Computed values

Bi2AsN (space group P4/mmm) | HISS | mean atomic volume: 21.5 Å3/atom